DFT results

cubic yttrium oxide, iron at the yttrium position, charge 0, spin 5/2, on the Y site with 6 O at a mean 2.28 Å, about S6 symmetry, nucleus: Y with 6 O at 2.24 to 2.34 Å, 3.97 Å from the atom with the most spin, mean of 6 alike
functional: HSE06
remark: hardly checked against measurements for such a metal; the isotropic part lacks core polarization
isotropic part of the ⁸⁹Y hyperfine tensor: -0.49 MHz
A_dip(⁸⁹Y) (A∥ = A_iso + 2A_dip): -0.11 MHz